[SevenNet-l3i5 (machine-learned potential)] B₄MoNbTa₂ [No. 38], neutral B vacancy (VB) (site 2 of 3), vs. pure elements, 24 atoms/cell: formation energy = 1.60 eV
[MACE-MPA-0 (machine-learned potential)] O₃S₅Sc₄Sr₂ [No. 38] (remark: doubtful: the cell and its end members may not have kept one structure): energy of mixing from SrSc2O4 and SrSc2S4 in the Cmcm structure = 113.4 meV/atom